1. reduced-density amorphous InGaZnO4 (ρ = 4.75 g cm⁻³), O vacancy (charge +1; the missing O was bonded to 3 In and 1 Ga; nearest metals In at 2.0 Å, In at 2.3 Å, In at 2.5 Å, Ga at 2.7 Å and Zn at 3.5 Å): DFT (r2SCAN) (remark: not checked against measurements; a learned potential made the glass; this form is never the stable one in HSE06) root-mean-square width of the entire electron spin resonance spectrum arising from indium, gallium and hydrogen hyperfine interactions 385.9 mT, rms EPR linewidth ΔB_rms (whole pattern, In, Ga and H hyperfine structure, top-contributing nucleus left out) 55.9 mT, PR_spin (fraction of cell, ≈170 atoms) 0.044